When KLiMgTe$_2$ (#14) is calculated with r2SCAN, the magnetic moment is 0.00 Bohr magnetons per atom.
We ran r²SCAN+rVV10 on Lu$_3$O$_3$(OH)Se(0001) surface (#166) and found that its ionisation potential from a semi-local functional is 2.24 eV and its χ (semilocal DFT) is 0.11 eV.
When BaCuInS$_3$ (#33) is calculated with HSE06, the calculated smallest direct band-gap energy E$_g$,dir is 2.04 eV and the calculated band gap with SOC is 2.03 eV.
We ran r2SCAN on a dilute Cu impurity in ScTi$_5$N$_4$ (#12) and found that its solution energy of Cu is 2.81 eV, its E$_{sol}$(Cu) at the solubility limit is 2.88 eV, its lattice volume change per dissolved copper atom is 0.0 Å3 and its excess of the dissolution enthalpy at saturation over its element-referenced value is 0.07 eV.
When MnIr$_2$Al$_4$ (#166) is calculated with r2SCAN, the ΔE$_f$ is -0.85 eV per atom.
When CuIr8O18 (P2/m) is calculated with r2SCAN, the weighted surface energy γ̄ (Wulff shape) is 1.24 J/m², the fractional area of the dominant set of symmetry-equivalent faces on the Wulff polyhedron is 42 %, the equilibrium morphology flatness is 1.58, the elongation of the equilibrium crystal habit is 1.24, the equilibrium morphology sphericity is 0.86 and the formation energy E$_f$ of 5 nm NPs is -0.745 eV per atom.
When Li$_6$Ba$_2$MgO$_6$ (#148) is calculated with r2SCAN, the mean atomic volume is 12.6 Å³/atom.
When copper silver selenide(11-1) surface (#12) is calculated with r2SCAN, the surface formation energy is 0.21 J/m².
We ran r2SCAN on LaNi$_4$Si (#65) and found that its ΔE$_f$ is -0.50 eV per atom.
We ran r2SCAN on VReN$_3$(010) surface (#63) and found that its work function is 5.90 eV.
We ran the study of a defect (r²SCAN, against HSE06's band edges, with one trapped carrier's self-interaction removed) on a Na substitutional on Zn in CsLaZnTe$_3$ (#63) and found that its ΔH$_f$ of the defect at E$_F$ = E$_{VBM}$ + E$_g$/2 in its most favorable growth limit is 0.09 eV.
We ran r²SCAN+rVV10 on ScInP$_2$ (#156) and found that its mean atomic volume is 22.4 Å³/atom.
We ran r2SCAN on Ti$_2$BiAs (#194) and found that its incompressibility is 105 GPa.
We ran HSE06 on Ag16PbMg7Ge8Se32 (P-4) and found that its magnetic moment is 0.00 Bohr magnetons per atom.
We ran r2SCAN on Mo$_3$GaSi$_5$ (#43) and found that its mean atomic volume is 13.7 Å³/atom.
We ran r2SCAN on TlCd2O2(BO3) (P2/m) and found that its ΔE$_f$ is -1.52 eV per atom.